Calculated properties

r²SCAN+rVV10 run on perovskite SrZrO3 with 4 Ca for Sr in 8 formula units, one quasi-random cell, stress-free, space group Pm, pseudocubic axes a ≤ b ≤ c (remark: not checked against measurements; the perovskite cell's tilts and polarity may come from its cation order; the cell is polar, so this may be a frozen ferroelectric's response; includes local shifts around the defects) finished: ionic polarisation (point-charge model, formal valences) = 2.0 μC/cm²
HSE06 on r²SCAN geometries run on reduced-density amorphous InGaZnO4 (ρ = 5.24 g cm⁻³), O atom (bonded to 2 Ga and 1 Zn; 2.81 Å from the defect) at interstitial H (charge +1; as a hydroxyl; nearest metals In at 2.6 Å, Zn at 2.6 Å, Ga at 2.7 Å, In at 2.8 Å and Zn at 2.8 Å) (remark: such values missed their lab check; a learned potential made the glass; the sign means little, as η is near 1) finished: C_Q (e²qQ/h) of ¹⁷O = 4.07 MHz
PBEsol + Landauer transport run on Cu at the (21-31) twin boundary in hcp Ru, substituting for Ru, 3.21 solute atoms per nm² (remark: the same calculation in r2SCAN missed its lab check on pure metals' clean boundaries; may not be converged) finished: change in specific resistance relative to the clean grain boundary = 0.064 fΩ m², RA = 0.831 fΩ m², mean reflection coefficient for electrons = 55.6 %, areal Landauer conductance = 0.6689 ×10¹⁵ S/m²
r²SCAN+rVV10 run on H–Si(110) (every top-layer Si singly H-terminated), reaction BuSH → SBu* + H* (by S-H scission, opening one of the surface's Si-Si bonds; BuSH = butanethiol), 1.25 nm² cell finished: dTS(H–Si) of the bond formed in the reaction = 2.61 angstrom, dTS(S–Si) of the bond formed in the reaction = 2.26 angstrom, dTS(S–H) of the bond cleaved in the reaction = 1.37 angstrom, Si-Si separation in the transition state, bond broken in the reaction = 3.41 angstrom, lower bound on the imaginary frequency of the transition state = 97 cm^-1
LAK on r²SCAN geometries run on amorphous mixed oxide of indium, gallium and zinc in the atomic proportions 10:1:1, O atom (bonded to 4 In; 3.56 Å from the defect) at interstitial H (charge -1; as H on metal; nearest metals In at 1.9 Å, In at 2.3 Å, In at 2.9 Å, Ga at 3.1 Å and Ga at 3.4 Å) (remark: such values missed their lab check; a learned potential made the glass; usually not the lowest form at this charge) finished: C_Q (e²qQ/h) of ¹⁷O = 1.68 MHz
rev-vdW-DF2//r²SCAN+rVV10 run on bare Mo(110), Mo(C6H6)2 adsorbed on a full inhibitor layer of (dimethylamino)trimethylsilane (bound by SiMe3(NMe2) → SiC5H14N* + ½ H2; 2.0 per nm²), 1.54 nm² cell (remark: not checked against measurements; a structure isn't fully relaxed) finished: molecular E_ads, negative for exothermic adsorption = -0.56 eV
transition-state theory on rev-vdW-DF2//r²SCAN+rVV10 (no better than guessing on published processes) run on pristine Ru(0001) against a methylated amorphous SiO2 model of SiOCH bearing 2.8 Si-CH3 and 1.4 OH groups per nm², initial uptake of bis(ethylcyclopentadienyl)ruthenium after the inhibitor 2,2,6,6-tetramethyl-3,5-heptanedione (enol) (100 Pa; a full layer wherever it stays), precursor at 10 Pa (remark: this method missed its lab check on sticking probabilities; first steps on ideal surfaces, not a film's selectivity; one patch of a glass that a learned potential made; the slab may have a lower form; this approach missed its lab check on selectivity; uptake on Ru(0001) is rough; uptake on SiOCH may be too high) finished: base-10 logarithm of the uptake rate on Ru(0001) relative to SiOCH at 250 °C = 1.8, base-10 logarithm of the uptake rate on Ru(0001) relative to SiOCH at 350 °C = 0.7
RPBE on r²SCAN geometries run on WSi2 (I4/mmm), titanium diffusing by the vacancy mechanism, on W's site, paired with a vacancy of W (remark: not checked against measurements; may not be converged with the cell's size) finished: impurity–vacancy binding energy (positive if attractive) = 0.03 eV
transition-state theory on rev-vdW-DF2//r²SCAN+rVV10 run on bare W(110), reaction HfCp(NMe2)3 → C11H22HfN3* + H* (by C-H scission; HfCp(NMe2)3 = (cyclopentadienyl)tris(dimethylamido)hafnium) at a full inhibitor layer of CF3COOH (bound by CF3COOH → C2OF3* + O* + ½ H2; 3.4 per nm²), less one molecule per cell,, 1.48 nm² cell, gas at 10 Pa (remark: not checked against measurements; a product has no bond to the surface, and might desorb; assumes that the H is carried off; with estimated vibrations) finished: log10 of the site-normalized net reaction rate in s⁻¹ at 150 °C, with competing channels neglected = 4.1, log10 of the site-normalized net reaction rate in s⁻¹ at 250 °C, with competing channels neglected = 4.1, log10 of the site-normalized net reaction rate in s⁻¹ at 350 °C, with competing channels neglected = 3.7
ωB97M-V//ωB97X-D3(BJ) run on reaction IrI(CO)3⁺(g) → IrI(CO)2(g) + CO⁺(g) (remark: not checked against measurements) finished: 0 K dissociation energy = 7.25 eV
LAK on r²SCAN geometries run on amorphous In-Ga-Zn oxide (In:Ga:Zn = 2:1:1), Zn atom (bonded to 5 O at 1.98 to 2.22 Å), defect-free, quenched sample 1 (remark: such values missed their lab check; a learned potential made the glass) finished: electric quadrupole interaction constant C_Q(⁶⁷Zn) = 18.6 MHz
RPBE//rev-vdW-DF2 run on RuF3 adsorbed on the Al-terminated RuAl(100) surface pre-covered by 4.7 I nm⁻², 1.07 nm² cell (remark: the same calculation in rev-vdW-DF2 missed its lab check on clean surfaces) finished: binding energy to the surface (negative if bound) = -4.96 eV
ωB97M-V//ωB97X-D3(BJ) run on gaseous SnCl4, name: tin tetrachloride finished: contribution of chlorine 3p atomic orbitals to the molecular orbital that loses an electron on vertical ionization = 100 %, RMS radius of the orbital vacated by vertical ionization = 2.2 angstrom
HSE06 on r²SCAN geometries run on amorphous mixed oxide of indium, gallium and zinc in the atomic proportions 2:1:2, In atom (bonded to 6 O at 2.09 to 2.31 Å), defect-free, quenched sample 1 (remark: such values missed their lab check, which had only other elements; a learned potential made the glass) finished: ¹¹⁵In NMR quadrupolar coupling parameter C_Q = 180 MHz
r²SCAN + SOC + Boltzmann transport with a constant relaxation time run on SnAuNa (Pnma), r2SCAN structure, axes b < a < c (remark: the same calculation in r2SCAN missed its lab check on Hall coefficients for a constant mean free path) finished: weak-field ordinary Hall coefficient at 295 K with the magnetic field along the a axis = 1.27 ×10⁻¹⁰ m³/C, normal Hall coefficient at 295 K (low field along b, negative for n-type conduction) = -2.73 ×10⁻¹⁰ m³/C, weak-field ordinary Hall constant at 295 K for a c-axis field (positive if hole-like) = -3.63 ×10⁻¹⁰ m³/C, ordinary Hall effect (OHE) coefficient averaged over orientations at 295 K (weak field, negative for electrons) = -1.70 ×10⁻¹⁰ m³/C
GGA-PBEsol run on wurtzite AlN in which Si replaces 2.08% of the cations and C replaces 2.08% of the anions, stress-free, one quasi-random Al47SiCN47 cell (remark: not checked against measurements) finished: cell parameter a = 3.113 angstrom, unit-cell edge c = 4.984 angstrom
GGA-PBEsol run on bcc Mo(110) / Mo-terminated A15 Mo3Si(001) junction, listed from the bottom up, matched at 20:6 surface cells, strained by up to 2%, each crystal's close-packed rows turned from the last one's by 10° (remark: the same calculation in r2SCAN missed its lab check; an idealized interface) finished: work of adhesion between lower molybdenum and upper Mo3Si = 5.01 J/m²
PBE0-D3(BJ)/SMD//B3LYP-D4 with no outer waters run on the aqueous conversion of [Fe(CN)(H2O)5]⁺ (octahedral, quintet, ligand bound by 1 C) to [Fe(CN)(H2O)4]⁺ (trigonal bipyramidal, quintet, ligand bound by 1 C), balanced by liquid water; ligand, in any protonation state: cyanide (remark: not checked against measurements) finished: standard Gibbs energy difference (products − reactants) at 25 °C = 8.0 kJ/mol
r²SCAN with HSE06 band edges run on cubic Y2O3 (Ia-3), Ag_{Y} center, on the 8a site with 6 O neighbours at a mean 2.28 Å (remark: less sure for a partly filled d or f shell; the host's gap may be too narrow) finished: trap level Et − Ev (2+/+) = 0.84 eV, trap depth Ec − Et (2+/+) = 4.81 eV, trap level Et − Ev (+/0) = 1.27 eV, trap depth Ec − Et (+/0) = 4.39 eV, trap level Et − Ev (0/−) = 2.03 eV, trap depth Ec − Et (0/−) = 3.62 eV
CCSD(T)//PBE0-D3(BJ) run on gas-phase reaction B(vinyl)3 → BH(vinyl)2 + C2H2 (remark: not checked against measurements) finished: single-step barrier height in enthalpy at 298 K = 205.4 kJ/mol
PBEsol on HSE06 geometries run on α-quartz SiO2 (P3221), C on O's site next to Ge on Si's site, charge -1, spin 1/2, about C1 symmetry, nucleus: Si with 3 O at 1.63 to 1.65 Å and 1 C at 1.76 Å, 1.76 Å from the atom with the most spin finished: Voronoi atomic spin population ρ = 0.041 electrons
BEEF-vdW on rev-vdW-DF2 geometries run on unfunctionalized Cu2O(111), ordered monolayer of the phosphonic acid C2H7O3P (R-PO(OH)2 → RPO3H* + H*, R = ethyl, H* on a surface anion) (remark: not checked against measurements; a non-stoichiometric surface may be more stable; a small difference, which magnifies errors; at one density or more, not every molecule is bonded to the surface; at one density or more, protons moved, so the layer isn't quite the equation's product; at one density or more, includes a rearrangement of the surface) finished: reaction energy per additional molecule as coverage goes from 3.23 to 4.84 nm⁻² (negative if favourable) = -0.7 eV
GGA-PBEsol run on Sr3Zr2O7 (Ruddlesden-Popper), (001) film at 0% biaxial strain, space group Cmc21, the ideal Ruddlesden-Popper cell's axes a ≤ b (remark: not checked against measurements) finished: average a-axis polar displacement of zirconium atoms = 0.020 angstrom, average b-axis polar displacement of zirconium atoms = 0.020 angstrom, mean Zr polar displacement along the c axis = 0.000 angstrom, ionic polarisation (point-charge model, formal valences) = 6.6 μC/cm²
r²SCAN + Landauer transport run on hcp Ru(0001) (bottom) / RuSi(110) in the CsCl structure (top), listed from the bottom up, matched at 15:8 surface cells, strained by up to 0.8%, close-packed rows parallel (remark: this method missed its lab check on sharp joins of pure metals; an idealized interface) finished: RA = 4.61 fΩ m², ⟨R⟩ for electrons impinging from the bottom Ru lead = 90.2 %, R̄ for electrons incident from the upper RuSi = 60.7 %, areal Landauer conductance = 0.1636 ×10¹⁵ S/m²